r2SCAN+rVV10 run on orthorhombic Cs2RbBiTe3 (Pnma), (2 1 0) face finished: surface energy = 0.25 J/m²